{"compound": "GaP", "system": "on the lattice of InP", "method": "LAK", "VRH Poisson's ratio": 0.014, "polycrystalline P-wave velocity [km s⁻¹]": 4.954, "polycrystalline transverse sound velocity [km s⁻¹]": 3.477, "Debye temperature derived from elastic moduli [K]": 376.0, "lab value": "unstrained GaP (cubic, F-43m): Debye temperature = 445 K (300 K); unstrained GaP (zincblende, F-43m): Poisson's ratio = 0.307"}
{"compound": "zinc-blende GaAs", "space_group": "F-43m", "method": "PBE", "VRH Poisson's ratio": 0.227, "hardness (Vickers, empirical estimate) [GPa]": 6.104, "polycrystalline P-wave velocity [km s⁻¹]": 4.754, "polycrystalline transverse sound velocity [km s⁻¹]": 2.827, "Debye temperature derived from elastic moduli [K]": 324.2, "lab value": "Poisson's ratio = 0.24, microindentation hardness = 721 kgf/mm² (zinc blende, 20 g load, PMT-3 microhardness tester), longitudinal speed of sound = 5150 m/s, transverse speed of sound = 3.35 km/s (300 K), Debye temperature = 344 K (cubic)"}
{"compound": "cubic perovskite SrNbO3", "space_group": "Pm-3m", "method": "PBEsol", "VRH Poisson's ratio": 0.302, "polycrystalline P-wave velocity [km s⁻¹]": 7.193, "polycrystalline transverse sound velocity [km s⁻¹]": 3.832, "Debye temperature derived from elastic moduli [K]": 543.2}
{"compound": "rocksalt ScN", "space_group": "#225", "method": "AM05", "VRH Poisson's ratio": 0.185, "polycrystalline P-wave velocity [km s⁻¹]": 9.906, "polycrystalline transverse sound velocity [km s⁻¹]": 6.160, "Debye temperature derived from elastic moduli [K]": 904.1, "lab value": "Debye temperature = 721 K"}